Formula & Case & Theory & Remark & net growth per cycle (GPC) of Mo at 100 °C [atoms/nm²] & net growth per cycle (GPC) of Mo at 200 °C [atoms/nm²] & net growth per cycle (GPC) of Mo at 300 °C [atoms/nm²] \\
\hline
thermal ALD of Mo on Mo(110) using MoF$_5$ and CH$_3$OH & doses: 10 Pa for 2 s then 100 Pa for 10 s, with 5 s purges & a mean-field microkinetic model on RPBE//rev-vdW-DF2 (worse than guessing on published processes) & this model missed its lab check; saturation is unsure, as dense layers rebuild the surface; no growth of Mo; that may be false, as this functional puts deposition too far uphill & 0.00 & 0.00 & 0.00 \\